DFT results

Formula & Case & Method & Remark & ²⁵Mg Fermi contact term a_iso [MHz] & Anisotropic ²⁵Mg hyperfine coupling constant b (A∥ = a + 2b) [MHz] \\
\hline
GaP & Mg replacing Ga paired with a P vacancy (Mg_{Ga}–V_{P}), charge -1, spin 1/2, about Cs symmetry, nucleus: Mg with 3 P at 2.52 to 2.55 Å, part of the defect, 3.28 Å from the atom with the most spin & PBEsol on HSE06 geometries & the isotropic part lacks core polarization & -0.19 & -0.41 \\